ordered Zr$_{0.25}$Ti$_{0.75}$O$_2$ (P1), (001) biaxial strain, ε = -0.5% by DFT-PBE -> longest distance from O to its first shell of neighbours 2.192 Å, strain normal to the (001) plane 0.546 %